Computed values

When an unsupported 12-cation-layer (101) slab cleaved from ferroelectric o-HfO$_{2}$ (Pca21) (P$_{s}$ along c, 1 × (OH⁻ on the + face, H⁺ on the − face) adsorbed per cell of area 36 Å²) is calculated with r2SCAN+rVV10 (remark: not checked against measurements), the average bond length of 2-fold coordinated O at the positive polar surface is 2.02 Å, the average Bader charge of 2-fold coordinated O on the positive polar surface is -1.28 e, the average bond length of 3-fold coordinated O at the positive polar surface is 2.16 Å, the average Bader charge of 3-fold coordinated O on the positive polar surface is -1.32 e, the mean bond distance to the cations for 2-coordinate OH on the positively polarised face is 2.20 Å and the average Bader charge of OH coordinated to 2 cations on the positively polarized surface is -0.69 e. When an unsupported 6-cation-layer Hf$_{0.5}$Zr$_{0.5}$O$_{2}$ (010) slab cleaved from the antipolar Pbca phase (indexed on a 10.0 × 5.2 × 5.1 Å cell, Hf and Zr in alternate planes, in-plane lattice relaxed, with areas as cut, bare) is calculated with r2SCAN+rVV10 (remark: not checked against measurements), the avg. O bond length (O CN = 2, lower-E$_{vac}$ side) is 1.99 Å, the average Bader charge of O bonded to 2 cations at the surface with the lower vacuum level is -1.23 e, the avg. O bond length (O CN = 3, lower-E$_{vac}$ side) is 2.15 Å, the average Bader charge of O bonded to 3 cations at the surface with the lower vacuum level is -1.34 e, the avg. O bond length (O CN = 4, lower-E$_{vac}$ side) is 2.21 Å and the average Bader charge of O bonded to 4 cations at the surface with the lower vacuum level is -1.35 e. When an unsupported 12-cation-layer (011) slab cleaved from ferroelectric o-ZrO$_{2}$ (Pca21) (P$_{s}$ along c, 1 × (OH⁻ on the + face, H⁺ on the − face) adsorbed per cell of area 38 Å²) is calculated with r2SCAN+rVV10 (remark: not checked against measurements), the average bond length of 2-fold coordinated O at the positive polar surface is 1.99 Å, the average Bader charge of 2-fold coordinated O on the positive polar surface is -1.26 e, the average bond length of 3-fold coordinated O at the positive polar surface is 2.11 Å, the average Bader charge of 3-fold coordinated O on the positive polar surface is -1.30 e, the average cation–OH bond length for 1-fold coordinated OH on the positive polar surface is 1.94 Å and the average Bader charge of OH coordinated to 1 cation on the positively polarized surface is -0.64 e. When an unsupported monoclinic θ-Al$_{2}$O$_{3}$(001) film (C2/m, 6 cation layers) (lattice allowed to relax in the film plane, areas evaluated as cut, nothing adsorbed, axes of the 11.8 × 2.9 × 5.6 Å cell) is calculated with r2SCAN+rVV10 (remark: not checked against measurements; the film left that phase as it relaxed, and what it became depends on the search), the ⟨M–O⟩ bond length of 2-coordinated surface O atoms is 1.69 Å, the ⟨q$_{Bader}$⟩ of surface O_2c is -1.60 e, the ⟨M–O⟩ bond length of 3-coordinated surface O atoms is 1.78 Å and the ⟨q$_{Bader}$⟩ of surface O_3c is -1.67 e. We ran r2SCAN+rVV10 on free-standing TiO$_{2}$ in the rutile structure (P42/mnm, (101) slab, thickness = 6 cation layers) (under +2% biaxial strain, clean surfaces) (remark: not checked against measurements) and found that its ⟨M–O⟩ bond length of 2-coordinated surface O atoms is 1.84 Å, its ⟨q$_{Bader}$⟩ of surface O_2c is -1.10 e, its ⟨M–O⟩ bond length of 3-coordinated surface O atoms is 2.03 Å and its ⟨q$_{Bader}$⟩ of surface O_3c is -1.21 e. We ran r2SCAN+rVV10 on the 10-cation-layer free-standing (001) slab of α-PbO$_{2}$-structured GeO$_{2}$ (Pbcn) (hkl relative to a 4.3 Å × 5.3 Å × 4.8 Å cell, unpassivated) (remark: not checked against measurements) and found that its ⟨M–O⟩ bond length of 2-coordinated surface O atoms is 1.80 Å and its ⟨q$_{Bader}$⟩ of surface O_2c is -1.22 e.